Computed values

- Na4ScSbO6 (#5): HSE computed direct band gap 4.96 eV, computed E_g (with SOC) 4.85 eV, computed smallest same-k valence-to-conduction gap with SOC 4.96 eV
- TcPO5 (#15): HSE computed direct band gap 1.27 eV
- Rb3Cd2MnCl9 (#164): HSE computed direct band gap 3.43 eV
- Ca(AsF6)(BF4) (#62): HSE computed direct band gap 7.94 eV, computed E_g (with SOC) 7.94 eV
- Rb2Pm2PaS6 (#12): HSE (remark: 4f levels left out) computed direct band gap 1.88 eV
- Pb2(CN2)Cl2 (#12): HSE computed direct band gap 3.24 eV, computed E_g (with SOC) 2.93 eV, computed smallest same-k valence-to-conduction gap with SOC 2.93 eV
- BaSeS3 (P21/m): HSE computed direct band gap 2.00 eV, computed E_g (with SOC) 2.00 eV
- KNb13O33 (#12): HSE computed direct band gap 3.66 eV, computed E_g (with SOC) 3.22 eV
- Ra2MnPuO6 (Fmmm): HSE computed direct band gap 2.89 eV
- LiAc2CoO6 (#139): HSE computed direct band gap 2.00 eV, computed E_g (with SOC) 1.65 eV
- BaCu2(PO4)2 (#2): HSE computed direct band gap 3.99 eV
- Ba6HfO8 (#225): HSE computed direct band gap 3.81 eV, computed E_g (with SOC) 3.74 eV, computed smallest same-k valence-to-conduction gap with SOC 3.74 eV